{"formula": "Ce2N2Se(10-11) surface", "sg": "P-3m1, No. 164", "case": "15.1 Å film", "xc": "PBEsol", "electron affinity [eV]": 1.87}
{"formula": "Cs2HgClBr3(100) surface", "sg": "Immm, No. 71", "case": "13.6 Å film", "xc": "BEEF-vdW", "electron affinity [eV]": 4.28}